Computed values

Compound  System  Method  Remark  Band position (harmonic approximation) [cm^-1]
α-cristobalite SiO2(101) with 4.9 single silanols per nm²  band of the bend of OH bonded to Ge (one mode per cell) at the reacting site before the step Ge-O-H* + HfCl4 → Ge-O-HfCl3* + HCl (earlier: GeCl4 binds at O-H and loses Cl as HCl, then H2O replaces the grafted group's Cl with OH, releasing HCl (three times)), 1.6 nm² cell  r2SCAN+rVV10  such values missed their lab check in r2SCAN+rVV10  1275